DFT results

gallium monophosphide (GaP), Ta(Ga) center, minimum-energy configuration at every charge state / HSE06 (remark: the spin is unsure; a charge isn't stable at this strain; not checked against measurements) / transition level above the valence band top at +2% biaxial strain in the (001) plane in the most favourable orientation (0/-1): 1.995 eV